First-principles data

Crystal  Case  Functional  Remark  Base-10 logarithm of the defect diffusivity in cm²/s at 100 °C in the +1 charge state  Base-10 logarithm of the defect diffusivity in cm²/s at 200 °C in the +1 charge state
low-density a-InGaZnO₄ (5.53 g/cm³) with interstitial H  168-atom sample no. 8  HISS + transition-state theory with r2SCAN prefactors  a learned potential made the glass; the activation energy is too high, to judge by measurements  -21.6  -17.2